DFT results

intermetallic Ta2Mn [Cmcm] | r2SCAN | (ρλ)_max (worst transport axis) 22.2 ×10⁻¹⁶ Ω m²
intermetallic MgFeRh2 [P4/mmm] | r2SCAN | ε2 at 0.5 eV excluding the intraband (Drude) term 10 | ε2 at 0.75 eV excluding the intraband (Drude) term 12 | ε2 at 1 eV excluding the intraband (Drude) term 15 | ε2 at 1.25 eV excluding the intraband (Drude) term 25 | ε2 at 1.5 eV excluding the intraband (Drude) term 30 | ε2 at 2 eV excluding the intraband (Drude) term 32